We ran r2SCAN on Na3Sr3Cd [#44] and found that its root-mean-square Fermi velocity is 5.22 10⁵ m/s, its plasma frequency along a is 3.17 eV, its plasma frequency along b is 3.95 eV and its plasma frequency along c is 3.53 eV.
We ran r2SCAN on Ti3C2N [Immm] and found that its root-mean-square Fermi velocity is 6.42 10⁵ m/s, its plasma frequency along a is 4.96 eV, its plasma frequency along b is 5.66 eV and its plasma frequency along c is 5.01 eV.
When Zr4Ni3Rh [#25] is calculated with r2SCAN, the root-mean-square Fermi velocity is 3.23 10⁵ m/s, the plasma frequency along a is 3.53 eV, the plasma frequency along b is 3.47 eV and the plasma frequency along c is 3.04 eV.
When rock salt VN is calculated with r2SCAN, the root-mean-square Fermi velocity is 3.40 10⁵ m/s, the plasma frequency along a is 5.29 eV, the plasma frequency along b is 5.29 eV and the plasma frequency along c is 5.29 eV.